Formula & Space group & Method & Remark & Result \\
\hline
Pnma MoO3(100) on Pnma Na2S5(011) & - & r2SCAN+rVV10 & - & interfacial work of separation 0.278 J/m^2; shortest film–substrate distance 2.47 angstrom; interfacial dipole 1.95 eV \\
I41/a ZrGeO4(001) on Pn-3m SiC2N4(100) & - & r2SCAN+rVV10 with HSE06 band edges & - & band offset VBM(film) − VBM(substrate) -1.44 eV; band offset CBM(film) − CBM(substrate) -1.18 eV \\
SrF2(110) deposited on InGaP2(100) [zincblende (110)] & - & r2SCAN+rVV10 & - & interfacial work of separation 0.753 J/m^2; shortest film–substrate distance 2.28 angstrom; interfacial dipole -2.19 eV \\
Y4C5(010) deposited on TiP2S6(110) & - & r2SCAN+rVV10 & - & shortest film–substrate distance 1.70 angstrom; interfacial dipole -2.06 eV \\
P6/mmm YSi2(10-10) on P42/mnm GeO2(100) & - & r2SCAN+rVV10 & this method failed a lab check: work of separation & interfacial work of separation 2.49 J/m^2 \\
WN(0001)/PbO(100) & - & r2SCAN+rVV10 with HSE06 band edges & this method failed a lab check: a barrier's change between two metals on one substrate & barrier height Φ_Bn 0.610 eV; barrier height Φ_Bp 2.29 eV \\
ZnSe(110) deposited on RbLuS2(10-14) & - & r2SCAN+rVV10 & - & interfacial work of separation 0.526 J/m^2; shortest film–substrate distance 2.37 angstrom; interfacial dipole 1.23 eV \\
monolayer TiS3/Mo(100) & - & r2SCAN+rVV10 with HSE06 band edges & the sheet didn't stay whole; this method failed a lab check: a barrier's change between two contacts, against spectra & barrier height Φ_Bn 0.00620 eV; barrier height Φ_Bp 1.11 eV \\
Ba4Sb2O(001) on BaTe3(001) & - & r2SCAN+rVV10 with HSE06 band edges & - & band offset VBM(film) − VBM(substrate) 1.74 eV; band offset CBM(film) − CBM(substrate) 1.32 eV \\
NbRu(110) deposited on Na3As(0001) & - & r2SCAN+rVV10 & this method failed a lab check: work of separation & interfacial work of separation 1.22 J/m^2 \\
hexagonal MoTe2(0001) deposited on Na2S(111) & - & r2SCAN+rVV10 & - & interfacial work of separation 0.256 J/m^2; shortest film–substrate distance 3.17 angstrom; interfacial dipole 0.573 eV \\
V3S(100) deposited on HfSiO4(110) & - & r2SCAN+rVV10 & this method failed a lab check: work of separation & interfacial work of separation 1.54 J/m^2 \\
TaSb2(20-1) deposited on Ti(10-11), coincidence cell 2 & - & r2SCAN+rVV10 & - & interfacial work of separation 3.07 J/m^2; shortest film–substrate distance 2.64 angstrom; interfacial contact potential 0.858 eV \\
Lu2Ti2O7(110) on Pb3O4(100) & - & r2SCAN+rVV10 with HSE06 band edges & - & band offset VBM(film) − VBM(substrate) -0.721 eV; band offset CBM(film) − CBM(substrate) 1.81 eV \\
Ge4SeTe3 & P2/c & derived from HSE06 and from an estimate of the branch point (r2SCAN+rVV10) & - & shifted branch-point energy relative to the conduction band minimum -0.95 eV \\
P6/mmm YbSi2(10-11) on Pnma Sb2S3(100) & - & r2SCAN+rVV10 & this method failed a lab check: work of separation & interfacial work of separation 0.584 J/m^2 \\